Calculated properties

Within LAK, a neutral O interstitial in α-CaAlF5 in C2/c (28-atom cell, from the pure elements) (remark: doubtful: it includes the strain energy of another functional's geometry) is found to have a formation energy E_f of 2.57 eV. Within PBEsol, the (11-20) surface of In2NP in R3m (3.8 Å film) is found to have a surface energy per unit area of 0.52 J/m2. Within HSE06@PBE, CdPbSe2(1 0 0) surface in Pmn2_1, #31 (film thickness 6.1 Å) is found to have a conduction band minimum below the vacuum level of 3.98 eV. A Vac_Si^{×} center (site 2 of 2) in Si2SnGeO8 in Cmm2, #35 (24-atom supercell) was studied in HSE03, where its calculated maximum bandgap in the neighbourhood of the Fermi energy equals 2.386 eV, its calculated ε(lowest unoccupied) − ε(highest occupied) equals 0.434 eV, its total spin moment per cell equals 4 Bohr magnetons and its maximum spin magnetic moment on a single atom equals 0.687 Bohr magnetons. A Vac_As^{×} center in AlAs in Imm2, #44 (biaxially strained by -1.6% in the (110) plane, cell of 32 atoms) was studied in PBE (remark: doubtful: the moment doesn't fit the electron count, so bands are partly filled on this k-mesh), where its total spin moment per cell equals 0.789 Bohr magnetons and its maximum spin magnetic moment on a single atom equals 0.066 Bohr magnetons. The (100) surface of theta-Al2Cu in I4/mcm (12.0 Å film) was studied in r2SCAN+rVV10 (remark: doubtful: it includes the strain energy of another functional's geometry), where its surface energy per unit area equals 1.66 J/m2. WNbSi4 in Cmmm, #65 was studied in PBEsol, where its electronic density of states near the Fermi level (within about 0.4 eV) equals 0.272 states/eV per atom. A Vac_Cl^{×} center (next to 3 Ag and 1 Li) in AgLiCl2 in P3m1, #156 (36-atom supercell, elemental reference states) was studied in PBE, where its formation energy E_f equals 2.43 eV. WHfN2(11-20) surface in P-6m2, #187 (film thickness 7.3 Å) was studied in revPBE (remark: doubtful: it includes the strain energy of another functional's geometry), where its surface energy per unit area equals 2.30 J/m2. Ti5Al in P-62m was studied in PBEsol (remark: doubtful: it includes the strain energy of another functional's geometry), where its enthalpy of mixing ΔH_mix with respect to pure P63/mmc titanium and P63/mmc aluminum equals -162.5 meV atom⁻¹. Within B3LYP, wulfenite (MoPbO4) is found to have a calculated energy gap of 4.18 eV. GeSiO4 in C222_1, #20 was studied in r2SCAN, where its calculated Eg^dir equals 5.196 eV. MoW2Si6 in C222, #21 was studied in PET-OMat-S (machine-learned potential) (remark: without LO-TO splitting), where its maximum zone-center phonon frequency (no LO-TO splitting) equals 414 cm^-1. Within PBEsol, HfTiGeSiO8 in Pm is found to have a hole conductivity effective mass (directional harmonic mean) of 1.731 m₀ and a mixing enthalpy with respect to Pm HfGe2SiO8 and Pm HfTi2SiO8 of -3.692 meV atom⁻¹. The (100) surface of Mn2FeGe in Ama2 (8.3 Å film) was studied in PET-OMat-S (machine-learned potential), where its surface energy per unit area equals 1.61 J/m2. TiZrSe4 in P2/m, #10 was studied in vdW-DF-C09, where its N(EF) equals 0.189 states/eV per atom. Within MACE-MPA-0 (machine-learned potential), MgZnSi2O6 in R3 is found to have a bulk modulus K of 161 GPa. Ge2Sb2Te5(1 0 0) surface in P-1, #2 (film thickness 10.2 Å) was studied in LAK (remark: doubtful: it includes the strain energy of another functional's geometry), where its surface energy per unit area equals 0.04 J/m2. CuPt-ordered GaInSb2(11-20) surface in R3m, #160 (film thickness 6.8 Å) was studied in HSEsol, where its valence band maximum below the vacuum level equals 5.04 eV. ZrHf3N4 in Pmmm, #47 was studied in WC, where its electronic density of states near the Fermi level (within about 0.4 eV) equals 0.299 states/eV per atom. NbTaLi2O6(11-20) surface in R-3, #148 (film thickness 10.4 Å) was studied in HSE06@PBE, where its calculated Eg^dir equals 5.141 eV. Within WC, LiAgF2 in Pmn21 is found to have a ΔEf of -1.93 eV/atom. CuSe2(0 1 0) surface in Pnnm, #58 (film thickness 6.1 Å) was studied in PBE (remark: doubtful: it includes the strain energy of another functional's geometry), where its surface energy per unit area equals 0.15 J/m2. Within PBE, a Bi_Ti center in Ti2ZrN3 in C2/m, #12 (1 out of 10) is found to have a cell parameter a of 5.460 Å, a unit-cell parameter b of 9.426 Å, a lattice parameter c of 3.148 Å, an average bond length at the dopant site (6 nearest neighbors) of 2.366 Å and a relative variation of the volume per atom of 4.633 %.